B$_{24}$Fe$_{56}$Zr$_{20}$ metallic glass was studied in r2SCAN (remark: a learned potential made the glass), where its density equals 7.011 g/cm³, its mean coordination equals 11.8, its mean bond length equals 2.579 Å and its formation energy equals -0.0794 eV/atom.
Within r2SCAN+rVV10, a-Si$_{0.95}$Mg$_{0.05}$O$_{x}$N$_{y}$ (N/(N+O) = 0.51) (remark: a learned potential made the glass) is found to have a density of 2.787 g/cm³, a Young's modulus of 158 GPa, a mean coordination of the cations of 4.01, a mean bond length of 1.718 Å and a formation energy of -1.88 eV/atom.